Simulation summary

Within r²SCAN+rVV10, a CuInP2S6-type monolayer of CuInP2S6 (at -2% biaxial strain, uniform polarization reversal at fixed lattice, at the transition state) (remark: not checked against measurements) is found to have a Cu-S distance (Cu with 6 neighbors) of 2.55 Å and a In-S distance (In with 6 neighbors) of 2.64 Å.